{"compound": "a-SiCN:H with 39 at.% H (modeled as Si36N22C28H54)", "system": "reaction Si-N + CH3OH → Si-OCH3 + H-N of one molecule with one Si-N bond, Si bonded to 2 N and 2 C is attacked and N bonded to 1 H and 2 Si leaves, its remaining bonds at 116° and 118° to the one 1.77 Å bond chosen for a low TS", "method": "transition-state theory on r2SCAN+rVV10", "remark": "not checked against measurements; the glass is a bond-switching model; the attacked bond doesn't fully break; no tunnelling or back reaction", "lg A at 25 °C (prefactor A in s⁻¹, incl. ZPVE contribution)": 12.8, "log10 of the reaction rate constant k in s⁻¹ at 400 °C, starting from the molecular precursor state beside the bond": 5.0, "log10 of the number of reactions per bond per second at 400 °C when equilibrated with the gas at 1 bar": 1.4, "lg A at 400 °C (prefactor A in s⁻¹, incl. ZPVE contribution)": 11.9, "log10 of the reaction rate constant k in s⁻¹ at 900 °C, starting from the molecular precursor state beside the bond": 7.7, "log10 of the number of reactions per bond per second at 900 °C when equilibrated with the gas at 1 bar": 2.7}